Calculated properties

| Crystal | Case | Functional | Remark | Bond length O-Ga [Å] | Bond length O-Si (to the adsorbate) [Å] |
|---|---|---|---|---|---|
| am-InGaZnO4 with a surface OH concentration of 6.9 per nm² | surface O atom (bonded to Ga, and to Si of the adsorbate; 0.4 Å below the adsorbate-free surface's top heavy atom; one of 2 alike) beside the adsorbed product of the step O-H* + O-SiMe2(NMe2)* → (O)2SiMe2* + HNMe2 (earlier: SiMe2(NMe2)2 binds at O-H and loses NMe2 as HNMe2), surface coverage 0.86 nm⁻² | r2SCAN+rVV10 | one small patch, and a learned potential made the glass; the surface is metastable, as it has a lower form; the product may have lower forms | 1.81 | 1.64 |